First-principles data

r2SCAN meta-GGA gives TlCoRhO4 [Pmmn, orthorhombic] a bulk elastic modulus of 89 GPa.

r2SCAN meta-GGA predicts that CsTi2OTe2 [P4/mmm, tetragonal] has a bulk elastic modulus of 44 GPa.

r2SCAN meta-GGA gives BaPtSn [P2_13, cubic] a bulk elastic modulus of 57 GPa.

DFT (PBEsol) gives SrCaSi [Pnma, orthorhombic] a bulk elastic modulus of 37 GPa.